Simulation summary

Formula  Case  Method  Remark  Surface work function in the presence of the adsorbate [eV]
O(2×1)/Mo(110) with threefold-hollow adsorption at θ_O = 0.5  intact adsorbed EtOH, adsorbed at an areal density of 0.89/nm²  r²SCAN on r²SCAN+rVV10 geometries  -  4.07
Ru(0001), with a quarter layer of O in hcp hollows (2×2)  intact adsorbed SiMe2Cl2, coverage 0.99 per nm²  r²SCAN on r²SCAN+rVV10 geometries  at best metastable, as a reacted form is lower  4.69